crystal, functional, depth of the first electron [eV], optical depth of the first electron [eV], correlation energy U [eV], binding energy [eV]
VO3 (threefold site) adjacent to Ti in HfO2 with Δμ(O) = −2 eV, "r²SCAN (Freysoldt)", 1.84, 2.87, 0.376, 0.436